First-principles data

* C12H22Co5O14 in P-1: r2SCAN+rVV10 m$_e$* (DOS) 15 m0, conduction-band effective DOS at room temperature 1.5e+21 cm⁻³, energy difference from the first conduction band to the next with the same spin 0.02 eV, energy offset to the CBM of the other spin channel 0.01 eV, hole effective mass m$_p$* 47 m0, hole DOS effective mass 10 m0
* Y3CuGa3Sn2 in P-62m: r²SCAN Cu–Ga nearest-neighbor distance 2.67 angstrom, Y–Cu nearest-neighbor distance 2.78 angstrom, Ga–Sn nearest-neighbor distance 2.93 angstrom
* NaLi$_2$PdCl$_6$ (sodium lithium palladium chloride) in P1: r²SCAN computed band gap 0.78 eV
* Ba-Ir-Zn-Sn compound Ba$_2$Ir$_3$ZnSn$_4$ in P$\bar{4}$m2: r²SCAN volume 23.8 Å^3/atom
* Y$_2$PtAs$_2$ (yttrium platinum arsenide) in P6$_3$mc: r²SCAN (remark: metallic, and in good metals electrons carry most of the heat) bulk modulus divided by modulus of rigidity 2.25, longitudinal sound velocity 4.52 km/s, shear-wave speed c$_s$ 2.39 km/s, average acoustic velocity 2.67 km/s, θ$_D$ 283 K, minimum lattice thermal conductivity 0.65 W/m-K
* Ba$_{10}$Bi$_3$Sb$_3$ (barium bismuth antimonide) in P$\bar{6}$2m: r2SCAN+rVV10 number of electrons in occupied 5s states per Sb atom 1.8, VBM-referenced center of mass of the occupied Sb 5s partial DOS -8.49 eV, number of electrons in occupied 5p states per Sb atom 4.9, VBM-referenced center of mass of the occupied Sb 5p partial DOS -1.71 eV
* KMnP (potassium manganese phosphide) in P4/nmm: r2SCAN+rVV10 m$_e$* (DOS) 3.7 m0, conduction-band effective DOS at room temperature 1.8e+20 cm⁻³, energy difference from the first conduction band to the next with the same spin 0.00 eV, hole effective mass m$_p$* 0.77 m0, hole DOS effective mass 2.8 m0, VB effective density of states at room temperature 1.2e+20 cm⁻³
* Ba-In-Al compound BaInAl in Pnma: r²SCAN resistivity–mean free path product along the worst axis 117 ×10⁻¹⁶ Ω m²
* LiLuOSe in P4/nmm: r²SCAN m$_e$* (DOS) 0.96 m0, conduction-band effective DOS at room temperature 2.4e+19 cm⁻³, energy of the next conduction band above the lowest one 0.00 eV, hole effective mass m$_p$* 0.68 m0, hole DOS effective mass 3.2 m0, VB effective density of states at room temperature 1.4e+20 cm⁻³
* Ni-Pd-Au compound NiPd$_5$Au$_6$ in Immm: r²SCAN volume 15.9 Å^3/atom
* Rb2HgSnSe4 in I-42m: r2SCAN+rVV10 Sn–Se nearest-neighbor distance 2.55 angstrom, Hg–Se nearest-neighbor distance 2.72 angstrom, Rb–Se nearest-neighbor distance 3.48 angstrom
* Ca-Pt-Au compound Ca$_8$Pt$_3$Au$_2$ in Cmmm: r²SCAN formation energy -0.78 eV per atom
* InAl2Sb3 in Cc: r2SCAN+rVV10 G 28.7 GPa, elastic modulus (E) 73.0 GPa, Poisson ratio 0.27, crystal density 4.80 g/cc, bulk modulus 53.6 GPa, elastic anisotropy index Aᵁ 0.50
* Fe-Rh-Pt compound FeRh$_9$Pt$_2$ in P4/mmm: r²SCAN ω$_p$ 5.65 eV, v$_F$,rms 3.72 ×10⁵ m/s, ρλ 6.34 ×10⁻¹⁶ Ω m², minimum plasma frequency 5.03 eV, ω$_p$,max 5.94 eV, figure of merit ρλ along the optimal transport axis 5.83 ×10⁻¹⁶ Ω m²
* SrMg2MnN4 in Pmn21: r²SCAN volume 13.6 Å^3/atom
* Mg-In-Bi compound Mg$_2$InBi$_2$ in P2$_1$/m: r2SCAN+rVV10 In 5s partial density of states at the Fermi level per eV per In atom 0.22, In 5p partial density of states at the Fermi level per eV per In atom 0.19, Bi 6s partial density of states at the Fermi level per eV per Bi atom 0.010, Bi 6p partial density of states at the Fermi level per eV per Bi atom 0.40